PbZrO3 in Pbam | HSE06, of the electrons alone, at long wavelengths | birefringence Δn: 0.047 | refractive index: 2.290 [lab value: refractive index = 2.16 (at 589 nm, least principal value)]
SrPO3F in P21/c | HSE06, of the electrons alone, at long wavelengths | birefringence Δn: 0.047 | refractive index: 1.553
La2Sr2O5 in Cmcm | r2SCAN, of the electrons alone, at long wavelengths | birefringence Δn: 0.073 | refractive index: 1.965
SnZr3O8 in P1 | r2SCAN, of the electrons alone, at long wavelengths | birefringence Δn: 0.096 | refractive index: 2.167
BiGaO3 in Pcca | r2SCAN, of the electrons alone, at long wavelengths | birefringence Δn: 0.123 | refractive index: 2.187
gamma-TaON | r2SCAN, of the electrons alone, at long wavelengths | birefringence Δn: 0.226 | refractive index: 2.593
InGa2AlO6 in Cm | r2SCAN, of the electrons alone, at long wavelengths | birefringence Δn: 0.041 | refractive index: 1.911
monoclinic NbGdO4 | HSE06, on the structure from r2SCAN, of the electrons alone, at long wavelengths | birefringence Δn: 0.103 | refractive index: 2.076
TaSmO4 in C2/c | r2SCAN, of the electrons alone, at long wavelengths | birefringence Δn: 0.111 | refractive index: 2.075
SnZrO3 in Pbam | HSE06, of the electrons alone, at long wavelengths | birefringence Δn: 0.077 | refractive index: 2.291
ScGaB2O6 in R-3 | r2SCAN, of the electrons alone, at long wavelengths | birefringence Δn: 0.083 | refractive index: 1.889
orthorhombic InLaO3 | r2SCAN, of the electrons alone, at long wavelengths | birefringence Δn: 0.034 | refractive index: 2.116